First-principles data

| crystal | symmetry | case | method | result |
|---|---|---|---|---|
| CsKCa₂Sb₂ | No. 99 | - | PET-OMat-S (machine-learned potential) | enthalpy of formation -0.8 eV per atom |
| UO₂Br | No. 63 | +1.6% uniaxial strain parallel to [100] | vdW-DF2 | largest single-site spin moment (m_max) 1.075 μB; E(ε) − E(0) 5.146 meV atom⁻¹; uniaxial normal stress (compression negative) 4.626 GPa |
| Ba2TaTiO6 | P4/mmm | - | DFT-PBEsol | density of states within about 0.2 eV of the Fermi energy 0.212 states/eV per atom; Hill shear modulus 110.4 GPa; VRH-averaged elastic modulus E 275.8 GPa; c11 357.5 GPa; c12 103.6 GPa; c13 99.44 GPa |
| MoAu5 | P-62m | - | DFT (LDA) | total magnetic moment per atom 0.1 Bohr magnetons per atom |